First-principles data

| compound | symmetry | system | theory | remark | result |
|---|---|---|---|---|---|
| ordered InSb₀.₇₅P₀.₂₅ | P4̄3m | - | DFT-PBE | - | a-axis length 6.471 Å |
| half-Heusler CoZrSb | - | Pb_Sb center, 1 out of 8 | DFT-PBE | doubtful | net spin magnetization integrated over the cell 0.362 Bohr magnetons; maximum atom-resolved spin moment 0.032 Bohr magnetons |